CrO3 in Ama2, neutral O vacancy, O-rich by r2SCAN+U -> formation enthalpy 0.79 eV
BaGd$_{2}$NiO$_{5}$ in Immm, #71, neutral O vacancy, O-rich chemical potentials by r2SCAN+U -> formation enthalpy 5.01 eV
BaZnO2 in P3121, neutral Zn vacancy, Zn-rich by DFT-r2SCAN -> formation enthalpy 5.25 eV
CsLaCdSe$_{3}$ in Cmcm, #63, neutral Cd vacancy, Cd-rich chemical potentials by r2SCAN+rVV10 -> formation enthalpy 2.89 eV